- Cu2Te2Se (space group R-3m): PET-MAD-S 1.6 (machine-learned potential) (remark: without LO-TO splitting) top zone-centre optical mode 155 cm⁻¹
- Bi<sub>2</sub>O<sub>2</sub>Se (bismuth oxyselenide) (space group I4/mmm, tetragonal): HSE06 lowest ω<sub>opt</sub>(Γ) (< 0 if imaginary) 21.18 cm⁻¹
- Ti4MoWC4 (space group Pm), +1.5% biaxial strain in the (001) plane: PBEsol (remark: without LO-TO splitting) top zone-centre optical mode 689 cm⁻¹
- magnesium cadmium oxide (Mg<sub>2</sub>CdO<sub>3</sub>) (space group P-3m1, trigonal), biaxially strained by +1.6% in the (10-10) plane: r2SCAN lowest ω<sub>opt</sub>(Γ) (< 0 if imaginary) 122.1 cm⁻¹, lattice thermal conductivity (κ<sub>xx</sub> + κ<sub>yy</sub> + κ<sub>zz</sub>)/3 at 300 K 8.617 W m⁻¹ K⁻¹, lattice thermal conductivity perpendicular to the c axis at 300 K 9.673 W m⁻¹ K⁻¹, orientation-averaged phonon thermal conductivity at 300 K for isotopically pure material 8.849 W m⁻¹ K⁻¹
- BaMgPH (space group P6<sub>3</sub>mc, hexagonal): PBEsol Debye temperature (elastic) 344.6 K
- HgZn2CdTe4 (space group Pm): r2SCAN average volume per atom 31.8 Å3/atom
- TeF<sub>6</sub> (tellurium(VI) fluoride) (space group Im-3m, cubic), under 8 GPa: LDA calculated lowest direct band-gap energy E<sub>dir</sub> 3.172 eV
- MgCN<sub>2</sub> (magnesium carbodiimide) (space group R-3m, rhombohedral), biaxially strained by -2% in the (0001) plane: GW (G0W0@PBEsol) calculated bandgap energy 6.05 eV
- ordered W<sub>0.25</sub>Mo<sub>0.75</sub> (space group Immm, orthorhombic): r2SCAN lowest ω<sub>opt</sub>(Γ) (< 0 if imaginary) 135.6 cm⁻¹, electron-phonon coupling strength λ 0.368, electronic mean free path at T = 300 K 14.33 nm
- SiHF<sub>3</sub> (trifluorosilane) (space group Cmc2<sub>1</sub>, orthorhombic), under 6 GPa: DD-r²SCANH calculated lowest direct band-gap energy E<sub>dir</sub> 13.59 eV
- NbRuSi (space group P-6m2), +2% biaxial strain in the (10-10) plane: r2SCAN lowest ω<sub>opt</sub>(Γ) (< 0 if imaginary) 120.1 cm⁻¹
- GeSi<sub>2</sub> (space group I4<sub>1</sub>/amd, tetragonal), under 1.5 GPa: GFN1-xTB (tight binding) (remark: doubtful: the gap is so narrow that the bands may be crossed or inverted) calculated lowest direct band-gap energy E<sub>dir</sub> 0.139 eV